Calculated properties

compound  space group  system  theory  remark  result  experiment
3R-MoSe2  R3m  +2% uniaxial strain along [0001], other dimensions held  HSE12  -  calculated Eg^dir 2.195 eV  unstrained MoSe2 (2H, P63/mmc): smallest direct gap 1.6 eV
Ta3Nb2CN4  P3m1  -  r²SCAN+SOC  -  volume per atom 10.9 Å^3/atom  -
YIr2Zn3  P6/mmm  -  HSE06 hybrid DFT  -  density of states within about 0.2 eV of the Fermi energy 0.563 states/eV per atom  -
C6H8Cl6Cu2N4  P-1  under biaxial strain of -2.4% in the (001) plane  M11  not the ground state  largest local magnetic moment (spin contribution) 0.743 μB  -
GaBr2  Cm  on the lattice of GaI2  optB88-vdW  doubtful  CBM effective mass 3.31 m_e  -
Ruddlesden–Popper Sr3Ti2O7  -  under biaxial strain of -1.5% in the (110) plane  rigid-ion Morse (force field)  -  strain energy Es 5.601 meV/atom; mean biaxial stress (tension positive) -4.676 GPa  -
Ag4In3  I4/mmm  20 GPa  DFT-LDA  -  calculated bandgap energy 0.00 eV  -
Na2AsGeH  P21/m  -  rev-vdW-DF2  -  calculated Eg^dir 0.555 eV  -
Ti3Ta7  C2/m  -  DFT-LDA  -  density of states within about 0.2 eV of the Fermi energy 1.707 states/eV per atom  -
Hf4SnSe8Te2  P3m1  -  HSE06 hybrid DFT  -  calculated bandgap energy 0.00 eV  -
CaCuAl4Ge2  R-3m  -  DFT (PBEsol)  -  density of states within about 0.2 eV of the Fermi energy 0.208 states/eV per atom  -
TaW2Mo3  I4/mmm  -  MVS  -  density of states within about 0.4 eV of the Fermi energy 0.416 states/eV per atom  -